Computed values

DFT-r2SCAN predicts that Al on Y's site next to Zr on Y's site in cubic Y2O3 (Ia-3) (in its lowest form at each charge) (remark: not checked against measurements) has a relaxation volume in charge state +1 with the Fermi level at the valence band maximum of -15.7 Å^3, an Ω<sub>rel</sub> for q = +1 with E<sub>F</sub> at the conduction-band minimum of -11.3 Å^3, a lowest (most negative or least positive) strain derivative of the formation energy among defect orientations, (001) biaxial tension, charge state +1, Fermi level at the valence band maximum of 128 meV/%, a maximum dE_f/dε over defect orientations for biaxial tensile strain in the (001) plane, q = +1, E<sub>F</sub> at the VBM of 162 meV/%, a minimum ∂E<sub>form</sub>/∂ε over orientations, uniaxial tension along [110] with lateral relaxation, charge state +1, Fermi level at E<sub>v</sub> of -18 meV/% and a strain coefficient of the formation energy (tension positive) for uniaxial loading along [110] with free lateral relaxation, most positive over orientations, charge +1, Fermi level at E<sub>V</sub> of 121 meV/%.

BEEF-vdW on rev-vdW-DF2 geometries gives an ordered monolayer of the amine C8H19N (R-NH2 → RNH2*, R = octyl) on bare Pd(111) substrate (remark: this kind of calculation missed its lab check; r2SCAN+rVV10's magnetism here may be an artefact) a grafting density σ with minimum energy per molecule (σ = 3.81, 4.36 or 5.09) of 3.81 molecules/nm².

LAK ΔSCF on r2SCAN geometries gives an O atom (neighbours Ga at 1.79 Å (which has 4 O), Ga at 1.89 Å (3 O), Ga at 2.00 Å (5 O); 2.77 Å from the defect) at an O vacancy with one H 3.0 Å away (charge +1; as H on metal; the missing O was bonded to 2 In and 2 Ga; the metals nearest to the vacant site are In at 2.2 Å, Ga at 2.4 Å, Ga at 2.4 Å, In at 2.8 Å and Ga at 3.4 Å) in amorphous InGaO_x (In/Ga = 1/1) (remark: not checked against measurements; a learned potential made the glass; without the cell's charged background, about 0.2 eV higher per unit of positive charge) an oxygen 1s core-level binding energy minus its mean value in the film without defects of 0.50 eV.

transition-state theory with Eckart tunneling on PW6B95-D3(BJ)//ωB97X-D3(BJ) gives the gas-phase silylation MoO2(acac)2 + SiHCl3 → MoO2(SiCl3)(acac) + Hacac (Hacac: acetylacetone (enol), acac: acetylacetonate) (remark: not checked against measurements; a far lower saddle may exist; another path may be far faster) a log₁₀ of the second-order rate constant (cm³ molecule⁻¹ s⁻¹) in the infinite-pressure limit at 100 °C of -41.5, a log₁₀ of the second-order rate constant (cm³ molecule⁻¹ s⁻¹) in the infinite-pressure limit at 200 °C of -36.2, a log₁₀ of the second-order rate constant (cm³ molecule⁻¹ s⁻¹) in the infinite-pressure limit at 300 °C of -32.7 and a log₁₀ of the second-order rate constant (cm³ molecule⁻¹ s⁻¹) in the infinite-pressure limit at 400 °C of -30.1.

r2SCAN ΔSCF on HSE06 geometries predicts that a Si atom (bonded to 1 O at 1.69 Å, 1 S at 2.04 Å, 1 Si at 2.31 Å and 1 Ge at 2.32 Å; bonded to the added S; 0.7 Å into the Si0.75Ge0.25 from the Si0.75Ge0.25/SiO2 interface at the channel's upper face) at a Si dangling bond (backed by one Ge, one O and one Si) with added S (charge -1; 0.2 Å into the Si0.75Ge0.25 from the Si0.75Ge0.25/SiO2 interface at the channel's upper face) in a stack of HfO<sub>2</sub>/SiO<sub>2</sub> on strained Si<sub>0.75</sub>Ge<sub>0.25</sub>(001) with the in-plane lattice constant of Si (remark: atoms' shifts narrowly missed their lab check; one small model of the interface; the alloy is an ordered stand-in; the frozen core made Si's shifts 12% too large in test molecules) has a Si 2p core-level shift relative to the same atom in the defect-free structure of -0.65 eV.

HSE06+D3(BJ)//r2SCAN+rVV10 predicts that a 6-atom Zn cluster on α-cristobalite SiO2(101) with 4.9 single silanols per nm² (lowest form found, unreacted with the surface) (remark: the same calculation in r2SCAN+rVV10 missed its lab check) has a binding energy per atom relative to isolated adatoms (positive = bound) of 0.10 eV, a cohesive energy per atom of the adsorbed cluster, including its bonding to the surface, vs. free atoms (positive = bound) of 0.39 eV and a reaction energy for dissociation into adsorbed fragments of 4 and 2 atoms of 0.19 eV.

ωB97M-V/SMD//B3LYP-D4 gives the aqueous Si(SiH<sub>3</sub>)(OH)<sub>2</sub>-H + NH<sub>2</sub>O⁻ reaction (Si-H cleavage, Si cluster model) (microsolvated by 3 extra waters, 1 mol/L etchant, associative route) (remark: this method missed its lab check; a lower path may exist) a free energy of activation ΔG<sub>act</sub> (25 °C, max. rise from reactants or any prior minimum) of 65.3 kJ/mol, a base-10 logarithm of the per-bond Eyring rate in s⁻¹ at 25 °C and an etchant concentration of 1 mol L⁻¹ of 1.4 and a log_10 of the per-bond second-order Eyring rate constant (M⁻¹ s⁻¹) at 25 °C in the dilute limit of 6.0.

DFT-r2SCAN predicts that Zn replacing Si near the amorphous SiO<sub>2</sub>/amorphous InGaZnO<sub>4</sub> interface (structural model 2) (1.6 Å into the amorphous SiO2 from interface 2, at a site bonded to 4 O, Fermi level at the VBM of amorphous InGaZnO4, against hcp Zn and Si) (remark: one site in one model; includes a wider rearrangement of the stack; not converged with the cell's size; not checked against measurements) has a defect formation energy in charge state +1 of 7.10 eV, a defect formation energy in charge state 0 of 7.54 eV and a defect formation energy in charge state -2 of 8.26 eV.

DFT-r2SCAN gives Hf on Al's site next to Ti on Al's site in wurtzite AlN (P63mc) (in its lowest form at each charge) (remark: not checked against measurements) a lowest principal value of the force dipole tensor at defect charge q = +1, Fermi level at the top of the valence band (positive when it dilates the crystal) of 12.7 eV, a middle of the three eigenvalues of the elastic dipole P, charge state q = +1, Fermi level pinned at the VBM, P > 0 for expansion of 16.9 eV and a highest elastic dipole principal value for the defect with charge +1, Fermi level at the top of the valence band (expansion positive) of 17.9 eV.

DFT-r2SCAN predicts that Cl on C's site in 3C-SiC (F-43m) (net spin 0 μB at charge +3 and 1 μB at charge +2) (remark: such values missed their lab check) has a Franck–Condon relaxation energy in charge state +3 after a vertical transition from charge state +2 of 0.13 eV, a dimensionless Huang–Rhys coupling constant S for the defect relaxing in charge state +3 from its charge +2 geometry of 1.4, an accepting-mode phonon energy ħΩ for charge state +3, along the +3/+2 configuration coordinate of 70 meV, a Franck–Condon relaxation energy in charge state +2 after a vertical transition from charge state +3 of 0.13 eV, a dimensionless Huang–Rhys coupling constant S for the defect relaxing in charge state +2 from its charge +3 geometry of 1.4 and an accepting-mode phonon energy ħΩ for charge state +2, along the +3/+2 configuration coordinate of 68 meV.

RPBE//rev-vdW-DF2 gives Ni(CH2CHCH2)Cp adsorbed on Ni/Si-terminated NiSi(111) precovered with 2.6 Si per nm² (1.16 nm² cell) (remark: the same calculation in rev-vdW-DF2 missed its lab check on clean surfaces; it binds differently on the clean surface) a ΔΔE_ads vs. clean surface (positive = weaker binding) of 0.08 eV.

r2SCAN ΔSCF on r2SCAN+rVV10 geometries gives an F atom (bonded to Si; the lower in binding energy of 2 such) of intact adsorbed SiF4 on bare β-Si3N4(0001) (coverage 0.67 per nm²) (remark: its lab check passed, but had no case like this; the surface is metastable, as it has a lower form; partly dissociated, with a bond stretched by over 18%; at best metastable, as a reacted form is lower) a BE(F 1s) relative to E<sub>vac</sub> of the surface prior to adsorption (single-line experimental calibration) of 692.99 eV.